Computed values

formula; symmetry; method; result
Sr2MgGa2; C2/m; DFT-r2SCAN; "Bader partial charge averaged over Sr sites 1.27 e; Bader partial charge averaged over Mg sites 1.16 e; Bader partial charge averaged over Ga sites -1.85 e"
hexagonal ZrCo6Sn6; P6/mmm, hexagonal; DFT-r2SCAN; "Bader partial charge averaged over Zr sites 1.34 e; Bader partial charge averaged over Co sites -0.20 e; Bader partial charge averaged over Sn sites -0.02 e"
orthorhombic Cu8Zn2Ga; Immm, orthorhombic; DFT-r2SCAN; "Bader partial charge averaged over Cu sites -0.09 e; Bader partial charge averaged over Zn sites 0.26 e; Bader partial charge averaged over Ga sites 0.24 e"
cubic CeIrSi; P213, cubic; DFT-r2SCAN; "Bader partial charge averaged over Ce sites 1.56 e; Bader partial charge averaged over Ir sites -2.43 e; Bader partial charge averaged over Si sites 0.87 e"